Simulation summary

* NaCrTe2 (R-3m): revPBE (remark: doubtful: it includes the strain energy of another functional's geometry) E_form -0.53 eV/atom
* NaNO2 (Imm2): HSE06@PBE calculated VBM–CBM gap 4.40 eV; vs observed: optical gap = 3.14 eV (single crystal, 298 K, approximate, optical absorption edge)
* TaCrMoC3 (P3m1), -2% (0001) biaxial strain: DFT-PBE net magnetization 0.25 μ_B/atom
* KLaRu2O6 (Amm2), +4.5% (001) biaxial strain: DFT-PBEsol lowest ω_opt(Γ) (< 0 if imaginary) 93.94 cm⁻¹